Within r²SCAN, hexagonal V4ZnSnC2 (P-6m2) is found to have a plasma energy of 2.25 eV, a √⟨v_F²⟩ of 2.49 ×10⁵ m/s, a resistivity–mean free path product (ρλ) of 26.6 ×10⁻¹⁶ Ω m², a lowest Drude plasma frequency of 0.89 eV, a largest principal value of ωp of 2.68 eV and a figure of merit ρλ along the optimal transport axis of 19.1 ×10⁻¹⁶ Ω m².